DFT results

DD-PBE0 on r²SCAN+rVV10 geometries gives AlNdO3 perovskite in #167 (remark: functionals give different space groups; 4f levels left out) a theoretical band gap of 6.07 eV.

r²SCAN+rVV10 predicts that Zn/Hf co-substituted wurtzite AlN with cation-site fractions of 12.5% Zn and 12.5% Hf (fully relaxed Al36Zn6Hf6N48 supercell, one special quasi-random structure) (remark: the same calculation in HSE06 missed its lab check) has a theoretical band gap (counting any defect levels) of 2.28 eV.

HSE06 gives wurtzite AlN with In on 8.33% of the cation sites and Y on 8.33% of the cation sites (stress-free, one quasi-random Al40In4Y4N48 cell) (remark: this method missed its lab check) a theoretical band gap (counting any defect levels) of 4.34 eV.

HSE06 on r²SCAN+rVV10 geometries predicts that layered hexagonal Al0.75Sc0.25N alloyed with Y (8.33% of the cation sublattice), flat layers imposed (wz (0001) in-plane lattice, ε∥ = -2%, 1 SQS, Al32Sc12Y4N48) (remark: this method missed its lab check) has a theoretical band gap (counting any defect levels) of 2.68 eV.

r²SCAN+rVV10 predicts that layered hexagonal (held flat) Al0.75Sc0.25N with Ga on 8.33% of the cation sites (clamped to the wurtzite phase's (0001) plane at +1% biaxial strain, one quasi-random Al32Sc12Ga4N48 cell) (remark: the same calculation in HSE06 missed its lab check) has a theoretical band gap (counting any defect levels) of 2.12 eV.

HSE06 on r²SCAN+rVV10 geometries gives vacancy-compensated Co-doped Pca2₁ ZrO2, Co on 9.38% of cation sites and vacancies on 4.69% of O sites (fully relaxed Zr29Co3O61 supercell, one special quasi-random structure) (remark: not checked against measurements) a theoretical band gap (counting any defect levels) of 4.15 eV.

HSE06 on r²SCAN+rVV10 geometries gives polar orthorhombic (Pca21) ZrO2 with Ca on 3.12% of the cation sites and Mo on 3.12% of the cation sites (stress-free, one quasi-random Zr30CaMoO64 cell, uniform polarization reversal with oxygen crossing the cation planes, through Pbcm) a theoretical band gap (at the transition state) of 3.15 eV.

HSE06 on r²SCAN+rVV10 geometries predicts that Y-substituted Zn0.67Mg0.33O in the rocksalt structure (cation-site occupancy: 4.17% Y, 2.08% compensating vacancies) (fully relaxed Zn29Mg16Y2O48 supercell, one special quasi-random structure) (remark: this method missed its lab check) has a theoretical band gap (counting any defect levels) of 3.53 eV.

r2SCAN predicts that Be-doped m-ZrO2 (P21/c), 3.12 cat% Be, with 1.56% compensating O vacancies (fully relaxed Zr31BeO63 supercell, one special quasi-random structure) (remark: not checked against measurements) has a theoretical band gap (counting any defect levels) of 4.09 eV.

HSE06 on r²SCAN+rVV10 geometries predicts that tetragonal (P42/nmc) Hf0.5Zr0.5O2:Ga,F with Ga at a cation-site fraction of 3.12% and F at an anion-site fraction of 1.56% (fully relaxed Zr16Hf15GaO63F supercell, one special quasi-random structure) (remark: not checked against measurements) has a theoretical band gap (counting any defect levels) of 5.98 eV.

PBEsol gives anatase-phase TiO2 in which zirconium replaces 1 of the titanium atoms in 8 formula units ((101)-oriented film under +2% biaxial strain, space group P1) (remark: not checked against measurements) a theoretical band gap of 2.21 eV.

LDA predicts that cubic zinc-blende ZnO with 25% of the cations substituted by Ca (fully relaxed Zn36Ca12O48 supercell, one special quasi-random structure) (remark: the same calculation in HSE06 missed its lab check) has a theoretical band gap (counting any defect levels) of 1.43 eV.